Computed values

Task: estimate the SCAN result for 2H-gold.
Answer: density of states N(E) averaged over approximately E_F ± 0.2 eV 0.285 states/eV per atom and Fermi velocity averaged over the Fermi surface 13.57 10⁵ m/s